Computed values

rhodium (Rh) in Fm-3m, free-standing [100] NW (diameter 0.64 nm), 9 atoms per unit cell by r²SCAN (remark: magnetic here, unlike the bulk, perhaps spuriously) -> average relaxation-induced bond strain with respect to the ideal as-cut geometry -2.1 %, maximum internuclear distance across the wire 5.1 Å